DFT results

r²SCAN run on Hg6SSe2Te3 in P3m1, applied [0001]–[1-100] shear of +5.4% finished: theoretical band gap = 0.00 eV
rev-vdW-DF2 run on ordered Hf0.6Ti0.4N in R-3m, -2% [0001] uniaxial strain finished: density of states within about 0.2 eV of the Fermi level = 0.342 states/eV per atom
GGA-PBEsol run on rutile-type SiO2, applied [110]–[001] shear of +0.75% finished: mean electronic relative permittivity = 3.466; vs experiment: unstrained SiO2 (amorphous): electronic permittivity 2.25
r²SCAN run on Ag2In in Cm, ε_biax = -1.2% in the (001) plane finished: density of states within about 0.2 eV of the Fermi level = 0.253 states/eV per atom, energy relative to the unstrained cell = 2.155 meV/atom, mean in-plane stress, positive in tension = -1.340 GPa